{"compound": "Pd6Ag5Au intermetallic", "space_group": "C2/m, No. 12", "method": "r²SCAN", "absorption of a small sphere in water (400 to 700 nm) [μm²/μm³]": 20, "absorption of a small sphere in water (700 to 1350 nm) [μm²/μm³]": 5.6}
{"compound": "francium palladium uranium sulfide Fr2Pd3US6", "space_group": "Fmmm, No. 69", "method": "r2SCAN+rVV10", "band centre from the valence band top (filled shells, S 3p) [eV]": -3.28}
{"compound": "GaSnO2F", "space_group": "P4mm, No. 99", "method": "r²SCAN", "mean Bader basin volume (Ga) [Å³]": 8.1, "mean Bader basin volume (Sn) [Å³]": 20.5, "mean Bader basin volume (O) [Å³]": 13.2, "mean Bader basin volume (F) [Å³]": 13.8}
{"compound": "manganese platinum oxide Mn2Pt2O7", "space_group": "Fd-3m, No. 227", "method": "r²SCAN", "mean spins with what they induce (Mn) [μB]": 3.99}
{"compound": "cerium nitride Ce3N4", "space_group": "R-3m, No. 166", "method": "r²SCAN", "mean Bader basin volume (Ce) [Å³]": 16.8, "mean Bader basin volume (N) [Å³]": 14.2}
{"compound": "orthorhombic HoPdAl", "method": "r²SCAN", "mean Bader basin volume (Ho) [Å³]": 16.6, "mean Bader basin volume (Pd) [Å³]": 29.2, "mean Bader basin volume (Al) [Å³]": 12.4}
{"compound": "CoNiZn2", "space_group": "I4/mmm", "method": "r2SCAN + spin-orbit coupling", "orbital moments (spins along c, Co) [μB]": 0.057, "orbital moments (spins along c, Ni) [μB]": 0.003, "orbital moments (spins along a, Co) [μB]": 0.070, "orbital moments (spins along a, Ni) [μB]": 0.007}
{"compound": "YNiAl5 intermetallic", "space_group": "P4/mmm, No. 123", "method": "r²SCAN", "reflectance (450 nm) [%]": 55, "reflectance (550 nm) [%]": 55, "reflectance (633 nm) [%]": 54, "reflectance (650 nm) [%]": 54}
{"compound": "Ca4Ag3Sn", "space_group": "R-3m", "method": "r²SCAN", "bulk modulus [GPa]": 41}
{"compound": "C18H18N4NiO6", "space_group": "P-1, No. 2", "method": "r2SCAN+rVV10", "electron mass (at 4° from [110]) [m_e]": 3.1, "electron mass (at 23° from [1−11]) [m_e]": 12, "electron mass (at 14° from [011]) [m_e]": 34}
{"compound": "PuAgGa", "space_group": "P-6m2", "method": "r²SCAN", "formation energy [eV per atom]": -0.36}
{"compound": "Mg16GaAl12 intermetallic", "space_group": "R3m, No. 160", "method": "r²SCAN", "resistivity times mean free path along worst axis [×10⁻¹⁶ Ω m²]": 23.4}
{"compound": "Sr6Ge2N", "space_group": "P21/c", "method": "r²SCAN", "elastic constant (C44) [GPa]": 25.0, "elastic constant (C55) [GPa]": 20.5, "elastic constant (C66) [GPa]": 21.9, "elastic constant (C15) [GPa]": -1.1, "elastic constant (C25) [GPa]": -1.4, "elastic constant (C35) [GPa]": 2.9}
{"compound": "ordered Zr0.5Ti0.5Pt3", "space_group": "P63/mmc, No. 194", "method": "r²SCAN", "states at the Fermi level per eV per atom of its element (Zr 4d)": 0.058, "states at the Fermi level per eV per atom of its element (Ti 3d)": 0.29, "states at the Fermi level per eV per atom of its element (Pt 5d)": 0.079}
{"compound": "CaCl2·2H2O", "space_group": "Pbcn, No. 60", "observed": "formation enthalpy -335.5 kcal/mol for CaCl2(H2O)2, or -1.617 eV/atom (single crystal, 298 K)", "method": "r2SCAN+rVV10", "formation energy [eV per atom]": -1.67}
{"compound": "Y2Ni3AuSn4", "space_group": "P-4m2", "method": "r²SCAN", "absorption of a small sphere in water (400 to 700 nm) [μm²/μm³]": 17, "absorption of a small sphere in water (700 to 1350 nm) [μm²/μm³]": 7.4}